KAlAs2 (P42/ncm) by r2SCAN+rVV10 => density 3.30 g/cm³, energy above competing phases 31 meV/atom, cohesive energy 3.28 eV/atom
TiMoC2 (No. 194) by r2SCAN => density 6.91 g/cm³, cohesive energy 7.01 eV/atom, states at Fermi level 0.08 per eV per atom
YMnH8 (Fm-3m) by PBEsol => density 4.08 g/cm³, states at Fermi level 0.24 per eV per atom
MgSe2O5 (magnesium diselenite) (No. 60) by r2SCAN+rVV10 => density 4.14 g/cm³, energy above competing phases -36 meV/atom, cohesive energy 4.15 eV/atom